Task: estimate the DFT-PBE result for ZrTi3Si8 (space group No. 21) (+0.5% biaxial strain parallel to (001)).
Answer: density of states within about 0.4 eV of the Fermi energy 0.362 states/eV per atom, energy relative to the unstrained structure 0.776 meV atom⁻¹ and mean in-plane stress σ∥ (positive = tensile) 1.728 GPa

Q: What does DFT-PBEsol give for Si8C3Ge5 (space group Pm) (at 4 GPa)?
A: The density of states within about 0.4 eV of the Fermi energy is 0.167 states/eV per atom.

Q: What does optB88-vdW give for TiMo2PtS8 (space group No. 156) (+1% biaxial strain parallel to (0001))?
A: The density of states within about 0.4 eV of the Fermi energy is 0.314 states/eV per atom.

Q: What does DFT-PBE give for Si2CGe (space group P3m1) (+1.5% biaxial strain in the (0001) plane)?
A: The density of states within about 0.4 eV of the Fermi energy is 0.162 states/eV per atom and the mean in-plane stress σ∥ (positive = tensile) is 3.218 GPa.